{"compound": "pristine W(110) compared to a-SiO2 with a surface OH density of 4.1 per nm²", "system": "initial uptake of (cyclopentadienyl)tris(dimethylamido)hafnium after the inhibitor C6H6 (100 Pa; a layer with a one-molecule gap in each cell wherever it stays), 10 Pa precursor partial pressure", "method": "transition-state theory on r2SCAN+rVV10 (no better than guessing on published processes)", "remark": "this method missed its lab check on sticking probabilities; first steps on ideal surfaces, not a film's selectivity; one patch of a glass that a learned potential made; the limits are for a further step that takes 1 s or no time; the slab has a lower form; this approach missed its lab check on selectivity; uptake on W(110) is rough", "lower bound on the base-10 logarithm of the uptake rate on W(110) relative to SiO2 at 250 °C": -2.8, "upper estimate of log10 of the uptake rate on W(110) relative to SiO2 at 250 °C": 0.0}